1. (101) surface of α-cristobalite SiO2 with a single-silanol density of 4.9 nm⁻², etch step (*O)3Si(SH) + HF(g) + H2O(g) → (*O)3SiF + H2O(g) + H2S(g) (HF replacing SH, with H2O as the proton's relay), 1.63 nm² surface cell: RPBE//r²SCAN+rVV10 (remark: r2SCAN+rVV10 missed its lab check on barriers) E(TS) − E(adsorbed reactants) 1.44 eV
2. gallium(III) phosphide, substitutional iodine impurity at the phosphorus site: r2SCAN Bader charge of the I atom in charge state +2 -0.38 e, Bader charge of the I atom in charge state +1 -0.40 e, Bader charge of the I atom in charge state 0 -0.39 e